First-principles data

According to r2SCAN+rVV10, Y2Ag3Sb3 [R3c, No. 161] has a formation energy per atom of -0.62 eV/atom.

At the r2SCAN+U level, VOF [P212121] shows a formation energy per atom of -2.73 eV/atom.

According to r2SCAN+rVV10, LaBiO2 [P-3, No. 147] has a formation energy per atom of -2.52 eV/atom.

According to r2SCAN meta-GGA, BaCaAu2As2 [Pnnm] has a formation energy per atom of -1.00 eV/atom.

According to r2SCAN meta-GGA, Li6LaAs3 [R-3m, No. 166] has a formation energy per atom of -1.03 eV/atom.

According to r2SCAN meta-GGA, Y3ScO6 [Ia-3, No. 206] has a formation energy per atom of -3.84 eV/atom.

According to r2SCAN+rVV10, TcCCl7 [C2/m, No. 12] has a formation energy per atom of -0.70 eV/atom.

According to r2SCAN+rVV10, ZrN2O5 [C2/m, No. 12] has a formation energy per atom of -1.45 eV/atom.